* Na6Si2Se7 [C2/c]: r2SCAN+rVV10 electrons per atom (filled shells, Si 3p) 2.3, electrons per atom (filled shells, Se 4p) 4.9, band centre from the valence band top (filled shells, Se 4p) -1.56 eV
* rhombohedral Co3MnNb2 [R-3m, #166]: DFT-r2SCAN electrons per atom (filled shells, Nb 4d) 4.4, band centre from the Fermi level (filled shells, Nb 4d) -2.46 eV, electrons per atom (filled shells, Mn 3d) 5.8, band centre from the Fermi level (filled shells, Mn 3d) -2.62 eV, electrons per atom (filled shells, Co 3d) 7.8, band centre from the Fermi level (filled shells, Co 3d) -2.56 eV
* K2MgWO2(PO4)2 [P1]: DFT-r2SCAN electrons per atom (filled shells, K 3p) 6.0, band centre from the valence band top (filled shells, K 3p) -11.20 eV, electrons per atom (filled shells, W 5d) 3.1, band centre from the valence band top (filled shells, W 5d) -4.44 eV, electrons per atom (filled shells, P 3p) 1.1, band centre from the valence band top (filled shells, P 3p) -4.77 eV
* orthorhombic USm2Se5 [Pnma, #62]: r2SCAN+rVV10 electrons per atom (filled shells, Sm 5d) 1.8, electrons per atom (filled shells, U 6d) 2.4, electrons per atom (filled shells, U 5f) 2.9, band centre from the valence band top (filled shells, U 5f) -0.96 eV, electrons per atom (filled shells, Se 4p) 4.5, band centre from the valence band top (filled shells, Se 4p) -3.02 eV
* trigonal YBaNaCl6 [P-31c, #163]: r2SCAN+rVV10 electrons per atom (filled shells, Ba 5p) 6.0, band centre from the valence band top (filled shells, Ba 5p) -10.31 eV, electrons per atom (filled shells, Y 4d) 1.6, electrons per atom (filled shells, Cl 3p) 5.6, band centre from the valence band top (filled shells, Cl 3p) -0.91 eV
* TiRhZn6 [P-6m2]: DFT-r2SCAN electrons per atom (filled shells, Ti 3d) 3.5, band centre from the Fermi level (filled shells, Ti 3d) -1.75 eV, electrons per atom (filled shells, Rh 4d) 8.8, band centre from the Fermi level (filled shells, Rh 4d) -2.57 eV, electrons per atom (filled shells, Zn 3d) 10, band centre from the Fermi level (filled shells, Zn 3d) -7.77 eV
* tetragonal potassium hexabromostannate [P4/mnc, #128]: r2SCAN+rVV10 electrons per atom (filled shells, K 3p) 6.0, band centre from the valence band top (filled shells, K 3p) -12.10 eV, electrons per atom (filled shells, Sn 5s) 1.2, band centre from the valence band top (filled shells, Sn 5s) -7.28 eV, electrons per atom (filled shells, Sn 5p) 1.9, electrons per atom (filled shells, Br 4p) 5.4
* orthorhombic SnScCuSe3 [Pnma, #62]: DFT-r2SCAN electrons per atom (filled shells, Se 4p) 4.7, band centre from the valence band top (filled shells, Se 4p) -3.00 eV
* tetragonal AgBa2O2F2 [I4/mmm, #139]: DFT-r2SCAN electrons per atom (filled shells, F 2p) 5.8, band centre from the Fermi level (filled shells, F 2p) -4.14 eV
* trigonal Ce2ONSe [P3m1, #156]: DFT-r2SCAN electrons per atom (filled shells, N 2p) 3.8, band centre from the Fermi level (filled shells, N 2p) -2.63 eV, electrons per atom (filled shells, Se 4p) 4.5, band centre from the Fermi level (filled shells, Se 4p) -2.92 eV
* monoclinic Bi5Sc6Te [C2/m, #12]: r2SCAN+rVV10 electrons per atom (filled shells, Te 5s) 1.7, band centre from the Fermi level (filled shells, Te 5s) -12.59 eV, electrons per atom (filled shells, Te 5p) 4.7, band centre from the Fermi level (filled shells, Te 5p) -4.28 eV
* tetragonal Cu2Pt9Nb [P4/mmm, #123]: DFT-r2SCAN electrons per atom (filled shells, Nb 4d) 4.1, band centre from the Fermi level (filled shells, Nb 4d) -3.92 eV, electrons per atom (filled shells, Pt 5d) 8.9, band centre from the Fermi level (filled shells, Pt 5d) -3.59 eV, electrons per atom (filled shells, Cu 3d) 9.7, band centre from the Fermi level (filled shells, Cu 3d) -2.15 eV
* triclinic MnN2S2 [P-1, #2]: r2SCAN+rVV10 electrons per atom (filled shells, Mn 3d) 5.2, band centre from the valence band top (filled shells, Mn 3d) -3.63 eV, electrons per atom (filled shells, N 2p) 3.0, band centre from the valence band top (filled shells, N 2p) -6.40 eV, electrons per atom (filled shells, S 3p) 4.5, band centre from the valence band top (filled shells, S 3p) -3.16 eV
* Sc8GeP3Te4 [R-3m]: DFT-r2SCAN electrons per atom (filled shells, Sc 3d) 1.8, band centre from the Fermi level (filled shells, Sc 3d) -2.84 eV, electrons per atom (filled shells, Ge 4s) 1.4, band centre from the Fermi level (filled shells, Ge 4s) -8.72 eV, electrons per atom (filled shells, Ge 4p) 3.4, band centre from the Fermi level (filled shells, Ge 4p) -2.18 eV
* K3NpO4(O2)2 [P21/c]: DFT-r2SCAN electrons per atom (filled shells, O 2p) 4.3, band centre from the valence band top (filled shells, O 2p) -3.65 eV
* LaNiPdSnSb [P4/nmm]: DFT-r2SCAN electrons per atom (filled shells, Pd 4d) 9.4, band centre from the Fermi level (filled shells, Pd 4d) -3.19 eV, electrons per atom (filled shells, Sn 5s) 1.4, band centre from the Fermi level (filled shells, Sn 5s) -7.84 eV, electrons per atom (filled shells, Sn 5p) 2.8, band centre from the Fermi level (filled shells, Sn 5p) -3.20 eV